Calculated properties

Formula; Space group; System; Method; Remark; Result; experiment
Al₃InGa₄P₆Sb₂; Pm; -; r2SCAN meta-GGA; -; "mean In–neighbor distance (4 nearest neighbors) 2.535 Å; mean Al–neighbor distance (4 nearest neighbors) 2.406 Å"; -
alpha-lead dioxide; -; substitutional Ge on the Pb site, substituted fraction x = 1/8; HSE06 hybrid DFT; -; "theoretical maximum bandgap in the neighbourhood of the Fermi energy 0.331 eV; theoretical gap between the highest occupied and lowest unoccupied levels 0.331 eV"; undoped PbO2 (β, P42/mnm): optical gap 1.7 eV
antiperovskite La₃InN; Pm-3m; neutral N vacancy, 40-atom simulation cell; r2SCAN meta-GGA; -; "mean outward displacement of first-shell atoms from the defect site 0.121 Å; largest host-atom relaxation distance 0.121 Å"; -
SrZrAs₂O₈; C2/m; -; HSE06 hybrid DFT; -; atomic volume 15.3 Å3/atom; -
Au₆Ag; P4/mmm; -; HSEsol; -; D(E) averaged from about 0.4 eV below to about 0.4 eV above EF 0.205 states/eV per atom; -
Ta3W2C5; Immm; -; DFT (PBEsol); without LO-TO splitting; highest phonon wavenumber at q = 0 (without LO–TO splitting) 673 1/cm; -
(100)-oriented WPd₂ surface; Immm; 4.1-Å-thick slab; r2SCAN meta-GGA; -; "average nearest-neighbor distance 2.591 Å; film thickness t from the outermost nuclear positions 2.721 Å; closest atom–atom distance 2.262 Å"; -
(100)-oriented InAl₈ surface; I4/mmm; 4.4-Å-thick slab; DFT-LDA; -; D(E) averaged from about 0.2 eV below to about 0.2 eV above EF 0.554 states/eV per atom; -
(010)-oriented MgPb₂SSe₂ surface; Imm2; 11.8-Å-thick slab; WC; doubtful: it includes the strain energy of another functional's geometry; E_surf 0.20 J m-2; -
InGa2Al2Sb5; Cm; (010) surface, 4.4 Å film; HISS; -; ionization energy 5.56 eV; -
Sc₄InGaN₆; Pm; substitutional C on the N site (next to 1 In and 5 Sc), substituted fraction x = 1/12; r2SCAN-L; -; "theoretical maximum bandgap in the neighbourhood of the Fermi energy 0.701 eV; theoretical gap between the highest occupied and lowest unoccupied levels 0.000 eV"; -
MgV₂ZrO₆; R3; neutral F interstitial defect, 40-atom simulation cell; mTASK; -; "total spin magnetic moment of the cell 15 Bohr magnetons; largest single-site spin moment (m_max) 2.013 Bohr magnetons"; -
NaIO₃ (sodium iodate); Pnma; (100) slab, 9.6-Å-thick slab; DFT-LDA; -; electron affinity 3.49 eV; -
(10-10)-oriented Sc₃Ru₃BP₂ surface; P-62m; 22.6-Å-thick slab; HSE06 hybrid DFT; -; theoretical VBM–CBM gap 0.00 eV; -
GaAl₂Te₃; C2/m; freestanding sheet, 2 ML; rVV10; -; cleaving energy 0.32 J m-2; -
RbGaP; C2/m; neutral P interstitial, 36-atom cell; DFT (PBEsol); -; "theoretical maximum bandgap in the neighbourhood of the Fermi energy 0.542 eV; theoretical gap between the highest occupied and lowest unoccupied levels 0.000 eV"; -
LaSbO₄ (lanthanum orthoantimonate); C2/c; substitutional N on the O site (4-fold site), substituted fraction x = 1/16; DFT (PBEsol); -; "total spin magnetic moment of the cell 1 Bohr magnetons; largest single-site spin moment (m_max) 0.600 Bohr magnetons"; -
(001)-oriented Mg₂InBi surface; Pmmn; 10.5-Å-thick slab; DFT-LDA; -; work function φ 3.58 eV; -
Sr₂GaSbP; P2₁/m; -; MACE-MPA-0 (machine-learned potential); -; bulk elastic modulus 32 GPa; -
SrMg₅SeS₅; P1; -; SCAN+rVV10; doubtful: it includes the strain energy of another functional's geometry; heat of formation -1.76 eV/atom; -
RhIr₂Te₆; C2/m; -; HSE06 hybrid DFT; -; D(E) averaged from about 0.4 eV below to about 0.4 eV above EF 0.201 states/eV per atom; -
Ag₂Cd₄Tl₂S₇Cl; Cm; well-separated dopants; r2SCAN meta-GGA; doubtful; defect pairing energy (negative when pairing is favourable) -0.376 eV; -
(10-11)-oriented Y₃Pd₃Ag₂ surface; P6₃/mcm; 4.4-Å-thick slab; DFT (PBEsol); -; "average nearest-neighbor distance 2.721 Å; film thickness t from the outermost nuclear positions 3.305 Å; closest atom–atom distance 2.663 Å"; -
CoPdGe2Si2; R3m; (11-20) surface, 7.9 Å film; HSEsol; -; work function φ 5.01 eV; -
TiTaPt₂Al₄; Pmm2; -; SCAN+rVV10; -; D(E) averaged from about 0.4 eV below to about 0.4 eV above EF 0.591 states/eV per atom; -
AgCoF₄; P2/m; substitutional Rh on the Co site, substituted fraction x = 1/4; HSE06 hybrid DFT; -; "theoretical gap between the highest occupied and lowest unoccupied levels 1.490 eV; total spin magnetic moment of the cell 4 Bohr magnetons; largest single-site spin moment (m_max) 3.225 Bohr magnetons"; -
Sc₄InN₃; P6₃/mmc; neutral Sc-on-In antisite defect, 48-atom simulation cell, with respect to the elemental phases; HSE06 hybrid DFT; doubtful: it includes the strain energy of another functional's geometry; defect formation energy 1.64 eV; -
Hf₃Se₂; -; neutral Hf vacancy (10-fold site) in a sheet, 20-atom simulation cell, Hf-rich chemical potentials; r2SCAN meta-GGA; -; defect formation energy 3.71 eV; -
SrPtTeO₆; P312; -; DFT (PBEsol); -; theoretical VBM–CBM gap 2.27 eV; -
AgNCO; P2₁/m; substitutional As on the C site, substituted fraction x = 1/8; r2SCAN+D3(BJ); -; "theoretical maximum bandgap in the neighbourhood of the Fermi energy 1.471 eV; theoretical gap between the highest occupied and lowest unoccupied levels 0.590 eV"; -
hexagonal palladium silicide; -; substitutional Re on the Si site (site 2 of 2), doped with 16.7% rhenium; DFT (PBEsol); -; D(E) averaged from about 0.4 eV below to about 0.4 eV above EF 0.413 states/eV per atom; -
TiSn₂S₂Se₄; P-3m1; substitutional P on the Se site (next to 3 Ti), substituted fraction x = 1/16; SevenNet-0+D3(BJ) (machine-learned potential); -; substitutional energy 1.17 eV; -